orthorhombic Ca₂O₆TiZr (Pmm2, orthorhombic) / SevenNet-l3i5 (machine-learned potential) (remark: doubtful: it relaxed to a cell whose proportions differ from the given one's by over 8%; without LO-TO splitting) / top optical phonon 736 cm⁻¹